Formula & Symmetry & Functional & Remark & Result \\
\hline
Y$_{4}$AlSi$_{3}$ & Pmm2 & DFT (r2SCAN) & - & R at λ = 450 nm 42 %; R at λ = 550 nm 42 %; R at λ = 633 nm 42 %; R at λ = 650 nm 42 % \\
Cd(NO3)(OH) & P21/c & hybrid DFT (HSE06) & - & calculated lowest direct bandgap 5.18 eV; calculated electronic band gap E$_{g}$ with SOC included 5.12 eV \\
MgTi$_{5}$ & Cm & DFT (r2SCAN) & - & titanium 3d occupation number per atom 3.0; normalized first moment of the occupied Ti 3d projected density of states about E$_{F}$ -1.22 eV \\
NaSrMnBr$_{5}$ & C2/c & hybrid DFT (HSE06) & - & calculated bandgap energy 4.91 eV \\
Y$_{2}$AuSi & Amm2 & DFT (r2SCAN) & metallic, and in good metals electrons carry most of the heat & K/G 1.76; longitudinal speed of sound 4.68 km/s; v$_{t}$ 2.66 km/s; average speed of sound 2.95 km/s; Debye temperature T$_{D}$ 308 K; lower limit of lattice thermal conductivity 0.68 W m-1 K-1 \\
K$_{2}$YAcSe$_{4}$ & P2/m & r²SCAN+rVV10 shifted to the HSE06 gap & - & direct absorption onset at α = 1 μm⁻¹ 3.29 eV; calculated offset of the absorption onset above the band gap 0.35 eV; direct absorption onset at α = 10 μm⁻¹ 3.59 eV; coefficient of direct absorption for 589 nm light 0.00 per μm; photovoltaic efficiency limit of a 0.5 μm film from direct optical transitions 2.2 % \\
2H-silver & - & DFT (r2SCAN) & - & fraction of daylight transmitted by a 10-nm-thick film 54 %; bandwidth of hyperbolic dispersion 0.00 eV; absorptive part ε$_{2}$ of the interband dielectric function averaged from 800 to 2500 nm 0.23 \\
ordered In$_{1.5}$Al$_{0.5}$F$_{3}$ & Immm & r²SCAN shifted to the HSE06 gap & - & n$_{a}$(589 nm) 2.08; index of refraction for b-polarized light (589 nm) 1.93; n (E ∥ c, λ = 589 nm) 2.02 \\